Q: What does rVV10 give for SnZrS$_{4}$ (P-3m1, no. 164)?
A: The cell volume per atom is 23.3 Å3/atom.

Q: What does DFT-PBE give for CuAlSSe (R3m)?
A: The K$_{0}$ is 35 GPa.

Q: What does DFT-PBE give for Ga$_{2}$AuNiBa (P4/nmm, no. 129)?
A: The total magnetic moment per atom is 0.00 μ_B/atom.

Q: What does MACE-MPA-0 (machine-learned potential) give for AlGa$_{2}$ScO$_{6}$ (R3, no. 146) ((0001) in-plane biaxial strain of +3%)?
A: The elastic strain energy is 22.48 meV atom⁻¹ and the average in-plane stress (σ$_{xx}$ + σ$_{yy}$)/2 (tensile > 0) is 11.49 GPa.